4H-silicon carbide (P6$_3$mc), Ga incorporated on the Si sublattice adjacent to a C vacancy, 4H polytype, charge 0, spin 1/2, on the hexagonal site of Si and the quasi-cubic site of C, about Cs symmetry, nucleus: Si with 4 C at 1.88 to 1.91 Å, 3.05 Å from the atom with the most spin | HSE06 | Voronoi atomic spin population ρ: 0.015 electrons | l = 0 projected spin population in the atom's PAW sphere: 0.002 electrons | PAW-sphere p spin population of the atom: 0.007 electrons | d-projected spin magnetization within the atom's PAW sphere: 0.001 electrons
monoclinic hafnium oxide, Zr incorporated on the Hf sublattice adjacent to Zr incorporated on the Hf sublattice, charge -1, spin 1/2, about C1 symmetry, nucleus: Zr with 7 O at 2.09 to 2.30 Å, part of the defect and with the most spin | r2SCAN on HSE06 geometries | Voronoi atomic spin population ρ: 0.295 electrons